Calculated properties

formula  space group  case  functional  remark  result
cubic spinel CdIn2O4  -  neutral hydrogen interstitial, supercell size: 28 atoms, reference: pure elements  RPBE  doubtful: it includes the strain energy of another functional's geometry  energy of formation 0.8 eV
intermetallic Fe3Co2Pd(100) surface  Cmmm  t_film = 6.0 Å  MACE-MPA-0 (machine-learned potential)  -  surface formation energy 1.9 J m-2
molybdenum telluride MoTe2  -  freestanding sheet  GGA-PBEsol  -  unit-cell parameter a 3.483 Å; mean NN distance 2.701 Å; thickness t measured between outermost atomic centres 3.605 Å; average bond length from Mo to its 6 closest atoms 2.701 Å
zirconium tin selenide ZrSnSe4  -  freestanding sheet  r²SCAN  -  calculated highest occupied to lowest unoccupied eigenvalue gap 0.023 eV